Calculations on the TiTaMo2(110) surface in No. 99 (film thickness 8.9 Å) with hybrid DFT (HSE06) yield a vacuum work function of 4.64 eV.